When As_Ge (next to 1 Ga and 2 Ge) in Ca₃Ga₂Ge₄ in C2/m, monoclinic (1 of 12 replaced) is calculated with HSE06, the DOS within ~0.4 eV of E_F is 0.192 states/eV per atom. We ran r2SCAN on Cd_Zn in TiPd₂Zn in I4/mmm, tetragonal (20% Cd doping) (remark: doubtful: the average over energy may be far from the value at the Fermi level itself, and can even change the other way) and found that its DOS within ~0.4 eV of E_F is 0.730 states/eV per atom.